Computed values

Calculations on H hopping between interstitial positions in rutile germanium oxide (path: the lowest for long-range travel along one line, charge +1) with HSE06 hybrid DFT (remark: not checked against measurements) yield a diffusion energy barrier of 0.73 eV, a migration volume ΔV$_{m}$ = ∂E$_{m}$/∂P of -0.3 Å³, a ∂E$_{m}$/∂ε$_{biax}$ in the (001) plane, tensile strain positive of -3 meV/%, a min. dE_m/dε over orientations (uniaxial stress ∥ [100], tensile ε > 0) of -17 meV/% and a maximum strain derivative of the migration barrier over orientations, uniaxial stress along [100] (tensile strain positive) of 15 meV/%.

With RPBE, we obtain for surface V_Al on NiAl(111) (CsCl prototype, Al termination) (unreconstructed surface, lowest-energy termination) (remark: the same calculation in r2SCAN missed its lab check on pure metals' adatoms; this ideal face wouldn't be stable in equilibrium) a migration energy E$_{m}$ of 1.07 eV and an activation energy for diffusion (formation + migration), stoichiometric crystal at 300 °C of 1.35 eV.

Calculations on V$_{\mathrm{Ti}}$-mediated Ta$_{\mathrm{Ti}}$ diffusion in C54 titanium disilicide [Fddd, no. 70] (path: the lowest for long-range travel) with RPBE (remark: not checked against measurements) yield a diffusion energy barrier of 4.64 eV.

Calculations on Ti diffusion via vacancies in pentatitanium trisilicide (Ti$_{5}$Si$_{3}$) [P6$_{3}$/mcm, no. 193] (matrix self-diffusion) with PBEsol on r²SCAN geometries (remark: not checked against measurements; activation energies built on it missed their lab check) yield an energy barrier for migration parallel to [001] of 2.88 eV and an upper limit on the migration energy for diffusion in all three dimensions of 3.04 eV.